1. V$_2$Se$_5$ (Pmmn, #59): r2SCAN+D3(BJ) hole mass (harmonic mean over directions) 0.770 m_e, median energy of the optical transitions 2.017 eV
2. C$_6$H$_6$In$_2$F$_2$Se$_4$ (P$\bar{1}$, #2), P = 1 GPa: r2SCAN+D3(BJ) (remark: doubtful) hole mass (harmonic mean over directions) 2.373 m_e
3. La$_2$AgAuO$_4$ (P$\bar{1}$, #2), uniaxial strain ∥ [010]: +2%, transverse dimensions constant: r2SCAN-L (remark: doubtful) hole mass (harmonic mean over directions) 0.916 m_e
4. Mg$_2$SnBeSe$_4$ (C2/m, #12): MS1 hole mass (harmonic mean over directions) 0.433 m_e